Simulation summary

Mn at the Σ11 [1-10] symmetric tilt grain boundary with (113) boundary plane in fcc Rh (occupying Rh lattice sites, 1.19 solutes per nm²) was studied in r2SCAN, where its min. Mn-Rh interatomic distance, d_min equals 2.50 Å, its Bader partial charge on the Mn solute equals 0.89 e, its expansion normal to the boundary relative to the clean boundary equals 0.00 Å and its magnetic moment at the Mn solute site equals 3.66 μ_B.